Formula, Symmetry, Theory, Remark, Result, measured
rock-salt RbBr, Fm-3m, PBE+D3, -, calculated VBM–CBM gap 4.29 eV, band gap 7.4 eV (rocksalt)
HfZrN2, P-6m2, PBEsol, doubtful, DOS at E_F 0.286 states/eV per atom; ⟨v_F⟩ 4.664 10⁵ m/s, -